HSE06 hybrid DFT predicts that RbAuF2 [R-3m, No. 166] has a calculated band gap Eg of 4.5 eV.
r2SCAN+rVV10 gives Cs2Zn2AsP [P-6m2] a calculated band gap Eg of 0.5 eV.